* amorphous In-Zn oxide (In:Zn = 1:1), Zn atom (neighbours O at 1.90, 2.00, 2.03 and 2.07 Å; nearest metal In at 2.90 Å), defect-free, quenched sample 4: LAK ΔSCF on r2SCAN geometries (remark: not checked against measurements; a learned potential made the glass) core-level Zn 2p binding-energy shift (relative to its element's mean in the defect-free film) 0.19 eV
* wolfram (Im-3m), Co diffusing by the vacancy mechanism, replacing tungsten, with a tungsten-site vacancy as its partner: optB86b-vdW on r2SCAN geometries (remark: the same calculation in r2SCAN missed its lab check on differences between solutes) activation energy of diffusion with equilibrium vacancies 4.70 eV, activation energy of diffusion at a fixed vacancy concentration 1.43 eV
* gas-phase reaction AsH2(tBu) → AsH(tBu) + H: CCSD(T)//PBE0-D3(BJ) bond dissociation enthalpy at 298 K 309.0 kJ/mol
* O2 adsorbed on Ge(100)-(2×1), with one Cl on each dimer atom, coverage 0.78 per nm², reacted: 2 of its O on 1 Ge, inserted into a surface bond, and in the surface 1 Ge-Ge bond opened: ωB97M-V//r2SCAN+rVV10 (remark: not checked against measurements; other products may be lower) reactive adsorption energy from the gas (negative if exothermic) -1.42 eV
* SiF₂ adsorbed on H-terminated Si(111), with one H on each top Si atom, molecular adsorption, coverage 0.87 nm⁻²: ωB97M-V//r2SCAN+rVV10 (remark: not checked against measurements) adsorption energy (negative if bound) -0.15 eV
* amorphous In2O3, O atom (bonded to 3 In; 3.81 Å from the defect) (the higher in shift of 2 such) at interstitial H (charge -1; as a hydroxyl; nearest metals In at 2.6 Å, In at 2.7 Å, In at 2.8 Å, In at 2.8 Å and In at 3.1 Å): r2SCAN (remark: not checked against measurements; a learned potential made the glass; it may ionize in a larger cell; metals trap two of the electrons, and in HSE06 such forms are almost never as stable as charge +1; includes a lasting rearrangement of the glass; without the cell's charged background, about 0.2 eV higher per unit of positive charge; with the core hole its sign may differ) initial-state O 1s binding-energy shift (relative to its element's mean in the defect-free film) -0.53 eV, initial-state O 1s binding-energy shift (relative to the same atom without the defect) -0.65 eV
* C on O's site with added F near the interface of amorphous Al2O3 on amorphous InGaZnO4, 2.8 Å into the amorphous InGaZnO4 from interface 1: HSE06 (remark: one site in one model; this method missed its lab check) isotropic C-13 hyperfine coupling of the atom with the most spin (charge state +4) 199.5 MHz
* In-Ga-Zn oxide (amorphous, 1:1:2 metal atomic ratio), O atom (bonded to 1 In, 1 Ga and 1 Zn; 2.94 Å from the defect) at interstitial H (charge -1; as H on metal; nearest metals Zn at 1.7 Å, In at 1.9 Å, Zn at 2.7 Å, Ga at 2.9 Å and Zn at 3.4 Å): r2SCAN (remark: such values missed their lab check; a learned potential made the glass; usually not the lowest form at this charge; includes a lasting rearrangement of the glass; the sign means little, as η is near 1) quadrupole coupling C_Q of ¹⁷O -3.41 MHz, field-gradient asymmetry η 0.95
* an extra Rh atom in amorphous Ni55W45, relaxed from the largest voids, mean over sites: r2SCAN (remark: not checked against measurements; a learned potential made the glass) solution energy (against bulk Rh) -0.27 eV
* In-Ga-Zn oxide (amorphous, 4:1:1 metal atomic ratio), O atom (bonded to 1 In, 1 Ga and 2 Zn at 1.85 to 2.32 Å), defect-free quenched configuration #3: r2SCAN with semicore states (remark: such values missed their lab check; a learned potential made the glass) quadrupole coupling C_Q of ¹⁷O -3.24 MHz
* [Ga(C₃H₅NO₂S)(H₂O)₃]⁺ in aqueous solution, octahedral, singlet, ligand bound by 1 amine N, 1 carboxyl O and 1 thiol S; ligand, in any protonation state: L-cysteinate: ωB97M-V/SMD//B3LYP-D4 with no outer waters intrinsic atomic orbital charge on Ga 1.11 e, intrinsic atomic orbital charge on the L-cysteinate ligand -0.78 e, mean intrinsic atomic orbital charge per water ligand 0.22 e, intrinsic atomic orbital charge on the most positive H 0.447 e
* gas-phase reaction Te(iPr)Cl → TeCl + iPr: a collision-limit estimate on ωB97M-V//PBE0-D3(BJ) (remark: not checked against measurements; spin-orbit coupling is treated only roughly) log10 of an upper bound on the high-pressure rate constant in s⁻¹ (200 °C) -3.7, log10 of an upper bound on the high-pressure rate constant in s⁻¹ (300 °C) 0.2, log10 of an upper bound on the high-pressure rate constant in s⁻¹ (400 °C) 2.9
* freestanding Hf₀.₅Zr₀.₅O₂ membrane with (-101) faces and 8 cation layers, derived from the monoclinic P21/c polymorph, alternating Hf/Zr planes, under -3% in-plane biaxial strain, no adsorbates: r2SCAN+rVV10 (remark: not checked against measurements) in-plane stress along the cell's 5.05 Å edge (of the equally strained bulk crystal, positive if tensile) -8.06 GPa, in-plane stress perpendicular to the cell's 5.05 Å edge (of the equally strained bulk crystal, positive if tensile) -11.45 GPa, in-plane shear stress magnitude along the cell's 5.05 Å edge (of the equally strained bulk crystal) 0.05 GPa, surface stress along the cell's 5.05 Å edge (positive if tensile) 1.07 N/m, surface stress perpendicular to the cell's 5.05 Å edge (positive if tensile) 5.91 N/m, magnitude of the shear surface stress along the cell's 5.05 Å edge 0.01 N/m
* model 3 of the SiO₂/Si(001) interface, Si atom (bonded to 1 O at 1.64 Å and 3 Si at 2.32 to 2.35 Å; 3.0 Å from the defect's centre; 2.4 Å into the Si from the interface) at a regular Si-Si bond with added H (charge 0; spin moment 1 μB; 0.5 Å into the Si from the interface) in a stack: PBEsol ΔSCF on HSE06 geometries (remark: atoms' shifts narrowly missed their lab check; one small model of the interface; the passivant doesn't stay bonded at the defect; the named bond stays whole, and another breaks; the frozen core made Si's shifts 12% too large in test molecules) initial-state part of the Si 2p shift (relative to the same atom without the defect) 0.03 eV, final-state (screening) part of the Si 2p shift (relative to the same atom without the defect) 0.00 eV
* H transfer from adsorbed cyclo[CCHCH₂CH₂CHCHCHCH] to the Si-terminated IrSi(011) surface (indexed with b < a < c) to form adsorbed cyclo[CCHCH₂CHCHCHCHCH]: r2SCAN+rVV10//rev-vdW-DF2 (remark: the same calculation in rev-vdW-DF2 missed its lab check) activation barrier from the adsorbed reactant 1.18 eV
* gaseous Mo(CO)2(CNMe), name: dicarbonyl(methyl isocyanide)molybdenum: PBE0-D3(BJ)//ωB97X-D3(BJ) (remark: not checked against measurements) vertical electron affinity 0.77 eV, adiabatic electron affinity 0.98 eV, anion vertical detachment energy 1.11 eV
* elementary step CH₂CHCH* → CHCHCH* + H* at the Al/Ni-terminated (110) surface of NiAl: harmonic transition-state theory on optB88-vdW//rev-vdW-DF2 (remark: the same calculation in rev-vdW-DF2 missed its lab check on barriers) log10 of the forward rate constant in s⁻¹ (200 °C) 7.1, log10 of the forward rate constant in s⁻¹ (300 °C) 8.2, log10 of the forward rate constant in s⁻¹ (400 °C) 9.0, log10 of the backward rate constant in s⁻¹ (300 °C, per site at unit coverages) 7.8
* methylated a-SiO₂ (SiOCH model) with 2.8 Si-CH₃ and 1.4 OH per nm², reaction O-H* + Ru(tmm)(CO)3 → O-Ru(CO)3(tmm·H)* (Ru(tmm)(CO)3 = tricarbonyl(trimethylenemethane)ruthenium) at a full inhibitor layer of bis(dimethylamino)dimethylsilane (bound by SiMe2(NMe2)2 + H* → SiC4H12N* + C2H7N; 0.7 per nm²), 1.45 nm² supercell: HSE06-D3(BJ)//r2SCAN+rVV10 (remark: not checked against measurements; one patch of a glass that a learned potential made; the slab may have a lower form) transition-state energy (relative to the separated reactants) 1.33 eV, activation barrier (from the adsorbed state) 2.00 eV, shift of the transition-state energy by the inhibitor (inhibited less uninhibited surface, each at its best site) 0.89 eV, reaction energy (from the separated reactants to the adsorbed products) 0.41 eV
* a-Hf₂Si₂O₅N₂, reaction Si-N + H2O → Si-OH + H-N of one molecule with one Si-N bond, one typical site, r(Si–N) = 1.69 Å, CN of attacked Si = 2 O + 2 N, CN of leaving N = 3 Si, θ(Si–N–Si) = 120°, 151° from the reacting bond: PBE0-D3(BJ) on r2SCAN+rVV10 geometries (remark: a learned potential made the glass; the attacked bond doesn't fully break) calculated gap of the cell at Γ (at the transition state) 4.93 eV, calculated gap of the cell at Γ (in the product) 4.97 eV
* gallium monoarsenide (F-43m), under uniaxial compression along [110], all other stress components relaxed: r2SCAN (remark: past the first instability in r2SCAN) transverse strain (perpendicular to the load and to [001], at 16% compressive strain) 1.8 %, transverse strain (perpendicular to the load and to [001], at 16.6% compressive strain) 2.4 %, transverse strain (perpendicular to the load and to [001], at 18% compressive strain) 4.0 %
* polar orthorhombic (Pca21) HfO₂ with Ba on 9.38% of the cation sites and compensating vacancies on 4.69% of the O sites, all stresses relaxed to zero, one SQS model Hf₂₉Ba₃O₆₁, homogeneous (not domain-wall) switching with polar and spacer layers swapped: PBEsol (remark: not checked against measurements; a more distorted form of the stress-free polar phase is lower; includes an atom's hop to another site) energy of the reversed state relative to the start, with the dopants left in place 8.1 meV per formula unit, spontaneous polarization (half the charge switched along c) 41.4 μC/cm²
* bare NiSi(010), in the setting Pnma, whose b is the shortest axis, surface Ni atom (bonded to 4 Si, and to Br of the adsorbate; 0.2 Å above the adsorbate-free surface's top heavy atom) beside reacted SiBr4 (split into Br3Si (on Ni and Si) and Br (on Si)), coverage 0.89 per nm²: RPBE ΔSCF on r2SCAN+rVV10 geometries (remark: its lab check passed, but had no case like this; the thin slab distorts; the surface is metastable, as it has a lower form; other products may be lower) core-level Ni 2p3/2 binding-energy shift (relative to the substrate's own line) -0.83 eV
* adsorbate-free Ru(0001), intact adsorbed MeOH, adsorbed at an areal density of 0.99/nm²: r2SCAN on r2SCAN+rVV10 geometries work function with the adsorbate 4.27 eV
* indium gallium zinc oxide (P2/m), Ga vacancy adjacent to substitutional W on the In site, Ga and Zn ordered in rows, charge +2, spin 1, on the In site with 6 O at a mean 2.19 Å, about C1 symmetry, nucleus: W with 7 O at 1.79 to 2.44 Å, part of the defect, 4.5 Å from the atom with the most spin: PBEsol on HSE06 geometries (remark: transition-metal guests' couplings missed their lab check; the isotropic part lacks core polarization) axial ¹⁸³W hyperfine coupling b (A∥ = a + 2b) 0.02 MHz
* freestanding HfO₂ membrane with (100) faces and 6 cation layers, derived from the polar oIII polymorph (Pca2_1), polar c axis, coverage of 2 HCl per 25 Å² on each face: r2SCAN+rVV10 (remark: not checked against measurements) mean bond length of O bound to 4 cations (at the surface) 2.19 Å, mean Bader charge of O bound to 4 cations (at the surface) -1.34 e, mean bond length of OH bound to 2 cations (at the surface) 2.05 Å, mean Bader charge of OH bound to 2 cations (at the surface) -0.64 e
* step HCl(ad) + O(ad) → OH(ad) + Cl(ad) on the Ni termination of δ-Ni₂Si(100) in the b < a < c cell setting: harmonic transition-state theory on RPBE//rev-vdW-DF2 log10 of the forward rate constant in s⁻¹ (200 °C, per site at unit coverages) 11.1, log10 of the forward rate constant in s⁻¹ (300 °C, per site at unit coverages) 11.3, log10 of the forward rate constant in s⁻¹ (400 °C, per site at unit coverages) 11.5, log10 of the backward rate constant in s⁻¹ (300 °C, per site at unit coverages) 3.9
* the aqueous cleavage of the Si-Si bond of SiH2(OH)-SiF3 (a cluster model of silicon) by HF2⁻, 3 further explicit waters, etchant at 1 mol/L, an alternative to the lowest path found, associative path: PBE0-D3(BJ)/SMD//B3LYP-D4 (remark: this method missed its lab check) Gibbs energy barrier at 25 °C (largest rise from the reactants or any minimum reached first) 28.4 kJ/mol
* first transition state in the aqueous oxidation of the Si-As bond of SiH2(OH)-AsH2 (a cluster model of arsenic-doped silicon) by H2O2, 3 further explicit waters, etchant at 1 mol/L, multistep oxidation; at this point: Si-O forms and H transfer: B3LYP-D4/C-PCM Si-As distance (bond to the leaving group) 2.491 Å, magnitude of the imaginary frequency 415 cm-1, Si-O distance (forming bond) 1.947 Å, angle between the forming bond and the bond to the leaving group 173 degrees
* methyl-terminated OSG (SiCOH) with Me/Si = 1.0 (Si₂₂C₂₂O₃₃H₆₆ cell), one He atom, closest guest–host pair He···H at 2.20 Å, in one cell's bottleneck centred 1.33 Å from the nearest atom of the glass without the guest: transition-state theory on r2SCAN+rVV10 (remark: not checked against measurements; the glass is a bond-switching model; uncertain by an order of magnitude or more; a real film may be far more permeable) log10 of the permeability in mol/(m s Pa) (that cell's, dilute gas, 25 °C) -16.4, log10 of the permeability in mol/(m s Pa) (that cell's, dilute gas, 200 °C) -15.1, log10 of the permeability in mol/(m s Pa) (that cell's, dilute gas, 400 °C) -14.4
* 5-atom Ru cluster on the bare α-Al₂O₃(0001) surface, lowest-energy isomer identified, without surface reaction: r2SCAN+rVV10 (remark: this method missed its lab check; the flat form isn't level) binding energy per atom against isolated adatoms (positive if bound) 2.19 eV, energy to detach one atom as an isolated adatom 2.69 eV, energy per atom relative to the bulk metal 2.64 eV, binding energy per atom against free atoms (positive if bound) 4.03 eV, energy to split into adsorbed clusters of 3 and 2 atoms 3.43 eV
* [Cu(H₂O)₄]⁺(aq) + C₃H₆NO₃⁻(aq) ⇌ [Cu(C₃H₆NO₃)(H₂O)₂](aq) + 2 H₂O, ligand, in any protonation state: L-serinate: PBE0-D3(BJ)/SMD//B3LYP-D4 with 12 explicit outer waters (remark: the same calculation in ωB97M-V/SMD missed its lab check; the method's mean absolute error on like measurements is 2.2 log units) log10 of the binding constant at 25 °C 6.6
* dissociative electron attachment to gas-phase SnCl₂(OH)₂ forming OH⁻ and SnCl₂(OH): CCSD(T)//ωB97X-D3(BJ) (remark: not checked against measurements) thermochemical threshold energy at 0 K 2.00 eV